Simulation summary

Crystal	Symmetry	System	Functional	Remark	Average electron effective mass [mₑ]
HfZrSeS3O2	-	sheet	PBEsol	-	0.83
Pd3Nb2Se8	Pbam, No. 55	-	revPBE	-	0.51
Sr2AlSbO6	Fm-3m	+0.75% uniaxial strain along [110]	LAK	-	0.32
ordered Sn0.5Si0.5O2	F-43m, No. 216	-	SCAN	-	0.50
ZnAl2SiO6	P-3m1	at 4.5 GPa	r2SCAN+D4	-	0.44
MgZn4CdTe6	C2, No. 5	-	PBEsol	-	0.09
Ga2TeSe	P-3m1	-	PBE+D3(BJ)	doubtful	0.08
SnSi2O6	C222, No. 21	-	PBEsol	-	0.65
ordered In0.5Ga0.5S	R3m, No. 160	+2% (0001) biaxial strain	PBE+D3(BJ)	-	0.14
AlLuTa2O8	P2, No. 3	-	PBE	-	2.60
ilmenite NaSbO3	-	-	GLLB-SC	-	0.51
LaLuTa2O8	C2, No. 5	-1.2% (100) biaxial strain	PBE	-	1.37
RbInS2	I-42d, No. 122	-	PBEsol	-	0.31
InSc5N6	P-6m2, No. 187	-	LDA	-	0.59
InGa2AlO6	R3, No. 146	-1.5% axial strain in the [0001] direction	r2SCAN	-	0.28
CdCu3SnSiO8	R3m	-	r2SCAN+D3(BJ)-ATM	-	2.20
ordered Mg0.25Zn0.75O	P3m1, No. 156	-	PBEsol	-	0.20
YGaN2	P3m1, No. 156	-	PBE	-	0.13
Cs2Ni3P2I2	Fmm2	+0.5% biaxial strain in the (100) plane	PBEsol	-	0.77
SnSi5C6	Cm, No. 8	(001) in-plane biaxial strain of +2.4%, no out-of-plane cell relaxation	PBE	doubtful	0.29
ordered Ga0.5Al0.5Sb	Pmn21, No. 31	-	PBE	-	0.03
Mg3Sb2	P-3m1	-	PBEsol	doubtful: the gap is so narrow that the bands may be inverted	0.29
NaMnAs	P4/nmm	+2.4% biaxial strain in the (110) plane, other dimensions held	LDA	doubtful: the gap is so narrow that the bands may be inverted	1.39
MgHf2O5	Cmcm, No. 63	-	LDA	doubtful	1.54